Calculated properties

Formula  Symmetry  Theory  Result
Cu6Cr3RhMo4O24  R-3, #148  r2SCANh  maximum atomic magnetic moment μ_max 2.36 Bohr magnetons; spontaneous magnetization 0.09 T
HoVB4  Cmmm, #65  r2SCAN meta-GGA  E_f -0.79 eV/atom